{"compound": "an adatom of Cl on the Se face on free-standing monolayer MoSSe (Janus 2H)", "method": "hybrid DFT (HSE06)", "remark": "a charge is only barely stable; such values missed their lab check", "(0/1+) CTL above the VBM [eV]": 0.08, "(0/1+) CTL below the CBM [eV]": 2.02, "Fermi-level position of the +1/0 charge-state transition, with the vacuum level as zero [eV]": -5.99}
{"compound": "α-cristobalite SiO2(101) in reconstructed form, with surface NH2, after F substitution of 2.5 NH2 per nm²", "system": "periodic surface cell, 1.63 nm² in area", "method": "HSE06//r2SCAN+rVV10", "remark": "the surface is metastable, as it has a lower form", "highest occupied energy level in the top half of the slab with respect to vacuum [eV]": -7.39, "E_CBM − E_vac for the slab's top half [eV]": -1.05}
{"compound": "MoO2I2* on I-precovered Mo(321), 5.4 I nm⁻²", "system": "slab area 1.11 × 10⁻¹⁴ cm² per cell", "method": "rev-vdW-DF2", "remark": "this method missed its lab check on clean surfaces; the layer rearranges into a higher form than its reference, and a lower one may exist; it may split as it lands", "change in adsorption energy relative to the clean surface (positive = weaker binding) [eV]": 2.96}
{"compound": "I adatom on Ru(0001) precovered with 2.9 PF3 per nm²", "system": "slab area 1.02 × 10⁻¹⁴ cm² per cell", "method": "r2SCAN+rVV10//rev-vdW-DF2", "remark": "the same calculation in rev-vdW-DF2 missed its lab check on clean surfaces", "Ead (negative = bound) [eV]": -3.88, "change in adsorption energy relative to the clean surface (positive = weaker binding) [eV]": 0.03}
{"compound": "H2O2 adsorbed on Si(110), with one H on each top Si atom", "system": "coverage 0.80 per nm², intact", "method": "r2SCAN+rVV10", "remark": "not checked against measurements; at best metastable, as a reacted form is lower in r2SCAN+rVV10", "energy of adsorption, negative when adsorption is favorable [eV]": -0.23}
{"compound": "Ir(C2H4)2(acac) adsorbed on Ir(111) precovered with 2.5 acac per nm²", "system": "1.61 nm² cell, acac: acetylacetonate", "method": "rev-vdW-DF2", "largest Ir-C bond length inside the adsorbate [Å]": 2.12, "longest carbon-carbon bond length in the adsorbate [Å]": 1.51, "Ir–O bond length in the adsorbate [Å]": 2.05, "largest C-O bond length inside the adsorbate [Å]": 1.29}
{"compound": "amorphous Si44O66 (SiOₓ, x = 1.5)", "system": "reaction Si-O + H2 → Si-H + H-O of one molecule with one Si-O bond, for one 1.66 Å bond between the attacked Si (bound to 3 O, 1 Si) and the leaving O (bound to 2 Si, bond angle 121°), selected for a low-energy transition state", "method": "rev-vdW-DF2 on r2SCAN+rVV10 geometries", "remark": "the same calculation in r2SCAN+rVV10 missed its lab check on reaction energies; the glass is a bond-switching model", "reaction energy ΔE referenced to the isolated molecule and the bare glass, negative if favorable [eV]": 1.27}
{"compound": "excess Ni atom in non-crystalline AlN", "system": "in the +1 charge state, mean over the most stable site of each cell", "method": "DFT (r2SCAN)", "remark": "a learned potential made the glass", "Ni Bader charge [e]": 0.28, "total magnetization [μ_B]": 1}
{"compound": "planar-constrained hexagonal h-GaN with 16.7% of the cations replaced by Zn and 16.7% by Zr", "system": "lattice-matched in plane to wurtzite (0001), biaxially strained by +2%, one SQS supercell (Ga32Zn8Zr8N48)", "method": "r2SCAN+rVV10", "Q_Bader(Ga), mean [e]": 1.68, "Q_Bader(Zn), mean [e]": 1.12, "Q_Bader(Zr), mean [e]": 2.31, "Q_Bader(N), mean [e]": -1.69}
{"compound": "short-circuited TaC(111)/Pca2_1-HfO2(001)/TaC(111) heterostructure with each electrode terminated by its C plane", "system": "8 cation planes thick, rock-salt TaC strained to fit the film, single domain, polarization counted from cubic fluorite", "method": "PBEsol on r2SCAN+rVV10 geometries", "remark": "the same calculation in r2SCAN+rVV10 missed its lab check; an electrode reconstructed; an interface reacted; includes any change in the interface's bonding", "change in the interfacial barrier EC − EF on ferroelectric switching (P away from minus toward the electrode) [eV]": -0.84}
{"compound": "a single Au adatom on bare MgO(100)", "method": "rev-vdW-DF2", "remark": "the same calculation in r2SCAN+rVV10 missed its lab check on barriers", "activation energy for adatom hopping along the easiest direction [eV]": 0.263}
{"compound": "titanium", "space_group": "P63/mmc", "system": "diffusion of interstitial Li", "method": "optB86b-vdW on r2SCAN geometries", "remark": "not checked against measurements; a lower path may be missing", "transition-state solution energy of Li, highest saddle, vs. elemental bulk Li [eV]": 2.92}